Computed values

crystal & space group & case & functional & remark & result \\
\hline
gas-phase reaction GeMe3(nPr) → GeHMe3 + propene & - & - & ωB97M-V//PBE0-D3(BJ) & not checked against measurements & enthalpy of reaction at 298 K 105.1 kJ/mol; reaction Gibbs free energy at 298 K and 1 bar 57 kJ/mol; reaction Gibbs free energy at 500 K and 1 bar 22 kJ/mol; reaction Gibbs free energy at 700 K and 1 bar -12 kJ/mol \\
Mo$_3$Al & No. 223 & free-standing [100] NW (diameter 0.79 nm), Al$_4$Mo$_{12}$ per period, 16 atoms in total & PBEsol on rescaled r²SCAN geometries & - & maximum magnetic moment per atomic site 0.22 μ_B; minimum atomic magnetic moment m$_{min}$ (negative when opposite to the largest moment) -0.01 μ_B; summed site magnetic moments Σm_i per 16-atom cell 1.02 μ_B \\
hydrogen-passivated Si$_{0.5}$Ge$_{0.5}$(100)-2×1 surface (one H on each dimer atom) & - & Zn atom (in C2H5Zn; bonded to C, and to Ge of the surface) of reacted ZnEt2 (split into C2H5Zn (on Ge) and C2H5 (on Si)), coverage 0.82 × 10¹⁴ cm⁻² & HSE06 ΔSCF on r²SCAN+rVV10 geometries & its lab check passed, but had no case like this; one random arrangement of the alloy; its calibration, in a metal, may not carry over; other products may be lower & BE(Zn 2p3/2) relative to E$_{vac}$ of the surface prior to adsorption (single-line experimental calibration) 1027.24 eV \\
Si (Fd-3m) doped with 0.781 at.% substitutional Al (3.9×10²⁰ cm⁻³) & - & periodic dopants in the neutral charge state, lattice vectors of the r2SCAN-relaxed undoped host, spin-orbit effects omitted & HSE06 on r²SCAN geometries & not checked against measurements & root-mean-square matrix element for hole scattering by dopants, multiplied by the cell volume, at wavevector transfer 0.50 Å⁻¹ and 0.23 eV from the band edge 54 eV Å³ \\
dissociative electron capture by Al(SH)$_2$ in the gas phase giving Al(SH) + SH⁻ & - & - & r²SCAN-D4//ωB97X-D3(BJ) & not checked against measurements & reaction threshold energy from thermochemistry at 0 K 0.36 eV \\
loss of one Cl from SiClOC(CH$_3$)(CHC(CH$_3$)(O))* to form SiOC(CH$_3$)(CHC(CH$_3$)(O))* and Cl* on Si-terminated CoSi$_2$(111) & - & - & optB88-vdW//rev-vdW-DF2 & the same calculation in rev-vdW-DF2 missed its lab check & transition-state energy relative to the adsorbed reactant 1.02 eV \\
α-gallium(III) nitride & - & $\mathrm{Cd_{Ga}}$ & HSE & this charge state isn't settled & shortest Cd–N bond length, q = +1 2.13 Å; Cd dopant offset from the lattice site at q = +1 0.04 Å \\
reaction Ta((CH3)3CN)(N(CH3)2)3(NH2)* → Ta((CH3)3CN)(N(CH3)2)3(NH)* + H* on N-terminated ε-TaN(10-11) & - & - & optB88-vdW//rev-vdW-DF2 & this method puts whole depositions too far uphill & reaction energy at infinite separation of the adsorbed species -1.21 eV \\
InP (F-43m) with Ge on 3.7% of the P sites (7.3×10²⁰ cm⁻³) & - & periodic array of neutral dopants, at the undoped r2SCAN+rVV10 lattice, no spin-orbit coupling & r²SCAN & the same calculation in HSE06 missed its lab check; the mass is rough, as the band is strongly mixed & hole optical effective mass 0.528 m_0; bare free-carrier plasmon energy 1.38 eV \\
1H-WSe$_2$ monolayer, free-standing, with two side-by-side Se vacancies in the upper Se plane and one Ru atom & - & - & HSE06+rVV10 on r²SCAN+rVV10 geometries & not checked against measurements & ΔE‡ for downward passage through the sheet, relative to the landing site on the upper face 3.76 eV; E$_a$ for penetration of the sheet from below, from the landing site 0.82 eV \\
SiO$_2$(101) (α-cristobalite, 4.9 single silanols/nm²) & - & band of the symmetric C-H stretch of CH3 bonded to N (3 modes per cell) at the reacting site after the step O-H* + Hf(NEtMe)4 → O-Hf(NEtMe)3* + HNEtMe, 1.6 nm² surface cell & r²SCAN+rVV10 & such values missed their lab check in r2SCAN+rVV10; the product may have lower forms & intensity-weighted mean harmonic frequency 2928 cm-1; Morse estimate of the anharmonic vibrational wave number 2797 cm-1; ω$_{harm}$ (D in place of H) 2106 cm-1 \\
amorphous AlOF & - & reaction Al* + 3 F* + 2 Ga(NMe2)3(g) → Al vacancy + AlF(NMe2)2(g) + 2 GaF(NMe2)2(g) at a top Al atom (originally bonded to 4 F and 2 O), in a rebuilt form of the surface, 1.39 nm² cell & HSE06-D3(BJ)//r²SCAN+rVV10 & r2SCAN+rVV10 missed its lab check on which materials etch; one site of one small amorphous model & total reaction energy per atom removed 5.79 eV \\
TiI4 adsorbed on fluorinated α-Al2O3(0001), with 15.3 bridging F per nm² & - & coverage 0.73 per nm², intact & RPBE-D3//r²SCAN+rVV10 & not checked against measurements & energy of adsorption, negative when adsorption is favorable -0.52 eV \\
SiI$_2$N(CH$_3$)$_2$ surface species on a TaSi$_2$(10$\bar{1}$2) slab with silicon termination & - & - & rev-vdW-DF2 & - & net charge of the adsorbed species by Bader analysis -0.57 e; work function shift on adsorption at 1 adsorbate per 1.53 nm² -0.26 eV; upper end of the adsorbate's harmonic vibrational spectrum 3051 cm-1 \\
methyl-terminated OSG (SiCOH) with Me/Si = 1.0 (Si$_{22}$C$_{22}$O$_{33}$H$_{66}$ cell) & - & one NH3 molecule, static structure, most stable location in one simulation box, center-to-nearest-atom distance in undisturbed glass: 2.28 Å, shortest H···H contact: 2.31 Å & r²SCAN+rVV10 & the glass is a bond-switching model & sum of the net Bader charges of the molecule's atoms 0.00 e; bond length (maximum over the molecule's bonds) 1.020 Å; displacement of the most displaced atom of the amorphous host 0.38 Å; glass deformation energy E$_{def}$ 0.03 eV \\
p(2×2) asymmetric-dimer reconstruction of clean Ge(100) & - & reacted NF3 (split into F2N (on Ge) and F (on Ge)), coverage 0.78 × 10¹⁴ cm⁻² & r²SCAN on r²SCAN+rVV10 geometries & other products may be lower & ΔVL on adsorption with respect to the adsorbate-free substrate 0.66 eV \\
reaction Rh(cod)(Cp)* → Rh(cyclo[CCHCHCHCH])(cod)* + H* on Rh(111) precovered with 1.3 (Cp) per nm² & - & 1.57 nm² cell, cod: 1,5-cyclooctadiene & r²SCAN+rVV10//rev-vdW-DF2 & the same calculation in rev-vdW-DF2 missed its lab check on clean surfaces' barriers; any barrier to entering the layer is left out; the slab's lower magnetic state isn't used & TS energy vs. gas-phase reactant -1.22 eV \\
a-MgSiO$_3$ & - & reaction Si-O + HF → Si-F + H-O of one molecule with one Si-O bond, one scissile bond (1.65 Å, chosen for a low TS), attacked Si center bound to 4 O, leaving-group O to 1 Si and 2 Mg at 93° and 113° to the scissile bond & r²SCAN+rVV10 & this method missed its lab check on reaction energies; a learned potential made the glass; other bonds change too; the search is unsure in glasses with a metal; the molecule splits at another bond first & ΔG of reaction at 25 °C, 1 bar per gas -0.31 eV; ΔG of reaction at 400 °C, 1 bar per gas 0.28 eV; ΔG of reaction at 900 °C, 1 bar per gas 1.03 eV \\
a free-standing (001) film of 5 cation layers cut from anatase (I41/amd) TiO2 & - & bare & r²SCAN+rVV10 & not checked against measurements & average nearest-neighbour bond length in cation plane 1 counted inwards from the surface (mean of upper and lower faces) 1.879 Å; average nearest-neighbour bond length in cation plane 2 counted inwards from the surface (mean of upper and lower faces) 1.944 Å; average nearest-neighbour bond length in cation plane 3 counted inwards from the surface (mean of upper and lower faces) 1.945 Å \\
Sn(NMe2)4 adsorbed on bare InP(110) & - & 0.68 intact molecules per nm² & r²SCAN+rVV10 & partly dissociated, with a bond stretched by over 18%; at best metastable, as a reacted form is lower in r2SCAN+rVV10 & surface deformation energy 0.76 eV; deformation energy of the adsorbate 2.15 eV; interaction energy of the strained adsorbate and surface in the distortion/interaction analysis -5.20 eV; nonlocal correlation contribution to the adsorption energy (dispersion) -0.84 eV \\
the aqueous cleavage of the Si-Si bond of SiF-Si across the dimer of a nine-atom cage cut from Si(100) and capped with H (a cluster model of silicon) by HF2⁻ & - & 3 further explicit waters, etchant at 1 mol/L, associative path & LC-ωPBE-D3(BJ)/SMD//B3LYP-D4 & this method missed its lab check & G(product complex) − G(separated reactants) at 25 °C -88.9 kJ/mol \\
ZrO$_2$($\bar{1}$11) (monoclinic, clean surface) & - & C atom (in C3H8N; bonded to 3 H and N) of the adsorbed product of the step Hf(NEtMe)4 → Hf(NEtMe)3* + NEtMe*, coverage 0.75 × 10¹⁴ cm⁻² & HSE06 ΔSCF on r²SCAN+rVV10 geometries & not checked against measurements; the product may have lower forms & C 1s core-electron binding energy (CEBE) relative to that of C with 3 H and one N as bonded neighbors in the free TEMAH molecule -0.72 eV \\
bare, unpassivated NiSi(010) (space group No. 62, Pnma setting, b shortest) & - & C atom (bonded to O and Co; one of 2 alike) of intact adsorbed Co(CO)3(NO), coverage 0.89 × 10¹⁴ cm⁻² & r²SCAN+rVV10 & the thin slab distorts; the surface is metastable, as it has a lower form; partly dissociated, with a bond stretched by over 18%; a bond of the surface opens & internuclear distance of the carbon-oxygen bond 1.14 Å; internuclear distance of the carbon-cobalt bond 1.75 Å; height h above the top non-H atom of the adsorbate-free slab 2.7 Å \\
ligand redistribution RhH(CO)₄(g) + AlCl₃(g) → RhCl(CO)₄(g) + AlHCl₂(g) & - & - & collision-limit rate theory on CCSD(T)//ωB97X-D3(BJ) & not checked against measurements; no saddle was found, and the real rate may be far lower & upper bound on log10(k$_∞$/cm³ molecule⁻¹ s⁻¹) at 100 °C -29.3; upper bound on log10(k$_∞$/cm³ molecule⁻¹ s⁻¹) at 200 °C -25.0; upper bound on log10(k$_∞$/cm³ molecule⁻¹ s⁻¹) at 300 °C -22.2; upper bound on log10(k$_∞$/cm³ molecule⁻¹ s⁻¹) at 400 °C -20.2 \\